Calculated properties

We ran ωB97X-D3(BJ) on the transition state of the gas-phase reaction Hf(N(CH3)2)3Cp + SiH3NHSiH3 → Hf(N(SiH3)2)(N(CH3)2)2Cp + HN(CH3)2 (singlet path; second reactant: a molecular model of an imide bridge; surface modeled: silicon nitride) and found that its H-N distance (forming bond) is 1.40 Å and its H-N Mayer bond order (forming bond) is 0.33. We ran ωB97X-D3(BJ) on the gas-phase transition state en route from MoO₂I₂ and NH₃ to the addition product Mo(NH₂O)(OH)I₂ (step 2 of 2 on the triplet surface) and found that its H-N distance (bond that the reaction breaks) is 1.17 Å, its H-N Mayer bond order (bond that the reaction breaks) is 0.67, its H-O distance (bond that the reaction forms) is 1.36 Å, its H-O Mayer bond order (bond that the reaction forms) is 0.33, its N-O distance (bond that the reaction forms) is 1.40 Å and its N-O Mayer bond order (bond that the reaction forms) is 1.02.